Calculated properties

According to r2SCAN, Mg2PaN3 in Immm has a volume per atom of 12.5 A^3/atom.
According to r2SCAN+U, Li3Cu2FeO6 in C2/m has a volume per atom of 8.8 A^3/atom.